Computed values

r²SCAN predicts that Ni$_2$PdSi$_2$ (I4/mmm) has a D(E) averaged from about 0.2 eV below to about 0.2 eV above E$_F$ of 0.585 states/eV per atom.